Calculated properties

When Mg7S4Se3 [R3m] is calculated with GGA-PBEsol, the harmonic average of the effective mass of holes over crystal directions is 0.749 m0.